Computed values

Calculations on Pb substituting for Ti in K2TiFeO6 (space group P4mm) (1 in 4) with DFT (r2SCAN) yield a maximum local spin moment of 2.138 Bohr magnetons.

Calculations on the (110) surface of Sc3MoN4 (space group P2/c) (7.9 Å film) with r2SCAN+SOC yield a calculated direct band gap of 0.321 eV.

Calculations on a K2MgSnTe4(1 0 0) slab (space group I-42m) (4.3 Å thick) with hybrid DFT (HSE06) yield a VBM depth below vacuum of 6.01 eV.

With r2SCAN+rVV10, we obtain for Sr replacing Ti in Heusler AlCo2Ti (1 out of 8) a density of states within about 0.4 eV of the Fermi energy of 0.400 states/eV per atom, a spin polarization ratio near the Fermi energy of 68.79 %, a cell spin magnetic moment of 6.003 Bohr magnetons and a maximum local spin moment of 0.724 Bohr magnetons.

With DFT-PBEsol, we obtain for a Pb6Se5(0 1 0) slab (space group C2/m) (6.3 Å thick) an E_surf of 0.54 J/m^2.

With DFT (r2SCAN), we obtain for Hg substituting for Cd (site 1 of 4) in Mg3Cd4Se2Te5 (space group P1) (1 in 8) a substitutional energy of 0.79 eV.

Calculations on Al3InN8Si2Zn2 (space group C2) with SG4 (remark: doubtful) yield a directional harmonic mean hole mass ⟨1/m_h*⟩⁻¹ of 0.863 m_e.

Calculations on PtRu (space group P4/nmm) with r2SCAN+SOC yield a density of states within about 0.4 eV of the Fermi energy of 0.922 states/eV per atom.

With hybrid DFT (HSE06), we obtain for Sn replacing Ge in GeLi2O5V (space group P4/nmm) (1 out of 4) (remark: doubtful) a calculated largest gap near E_F of 3.325 eV.

With hybrid DFT (HSE06), we obtain for Al replacing Si (5-fold site) in CoGdSi3 (space group I4mm) (1 out of 15) a density of states within about 0.4 eV of the Fermi energy of 0.243 states/eV per atom, a spin polarization ratio near the Fermi energy of 2.00 %, a cell spin magnetic moment of 34.92 Bohr magnetons and a maximum local spin moment of 7.074 Bohr magnetons.

Calculations on a F6MoZn(11-20) slab (space group R-3) (13.0 Å thick) with DFT (r2SCAN) yield a ⟨d_NN⟩ of 1.932 angstrom, a separation of the film's two opposite outermost atomic planes of 12.37 angstrom and a minimum nearest-neighbour distance of 1.862 angstrom.

Calculations on a SiW(0 0 1) slab (space group P4/nmm) (11.2 Å thick) with DFT (LDA) yield an electron work function of 4.51 eV.